First-principles data

A neutral N vacancy (next to 3 Ga, 1 In and 2 Sc) in ScInGaN3 (C2/m) (24-atom cell, from the pure elements) was studied in LAK (remark: doubtful: it includes the strain energy of another functional's geometry), where its E_form equals 3.1 eV.